First-principles data

With r2SCAN+rVV10, we obtain for VPbO₂ (R-3m) a mean atomic volume of 14 A^3/atom. Calculations on Rb2SeBr6 (Fm-3m) (on the lattice of Rb2SeCl6) with HSEsol yield a calculated band gap of 2.2 eV.